DFT results

With PBEsol, we obtain for orthorhombic Ca₃ZnO₄ (Amm2) a mean electron effective mass of 0.41 electron masses.
With r2SCAN, we obtain for orthorhombic Sc₃AlIn₂F₁₄ (Imm2) a mean electron effective mass of 4.06 electron masses.
With r2SCAN, we obtain for orthorhombic Na₂SiSe₃ (Cmc2₁) (remark: doubtful) a mean electron effective mass of 0.76 electron masses.
Calculations on orthorhombic Zn₆Se₄TeS (C222) with PBEsol yield a mean electron effective mass of 0.10 electron masses.
With r2SCAN, we obtain for Na2ZnSnSe4 (I-42m) (at 2 GPa) (remark: doubtful) a mean electron effective mass of 0.46 electron masses.
With AM05, we obtain for rhombohedral Sr₄N₂FCl (R3̄m) a mean electron effective mass of 0.34 electron masses.
Calculations on hexagonal Kr (krypton) (P6₃/mmc) with HSE06+D3 yield a mean electron effective mass of 0.52 electron masses. Measurements on Kr (solid, Fm-3m) find an electron mass of 0.5 m_e (from Wannier series of methyl iodide impurity, impurity absorption spectra).
With optB88-vdW, we obtain for rhombohedral CaPbTl₂Se₂Br₂ (R3m) (+3.6% [0001]/[112̄0] shear strain) (remark: doubtful) a mean electron effective mass of 0.53 electron masses.
With LAK, we obtain for trigonal Li₂Ti₇Nb₆O₃₀ (P3) (uniaxially strained by -4.5% along [11̄00], zero transverse strain) (remark: doubtful) a mean electron effective mass of 2.98 electron masses.
Calculations on tetragonal Na₂CaBr₄ (I4/mmm) with HSE06 yield a mean electron effective mass of 0.41 electron masses.
Calculations on hexagonal RbTe (P6̄2m) with r2SCAN yield a mean electron effective mass of 0.30 electron masses.
Calculations on rhombohedral ZnHfO₃ (R3c) with mTASK yield a mean electron effective mass of 0.44 electron masses.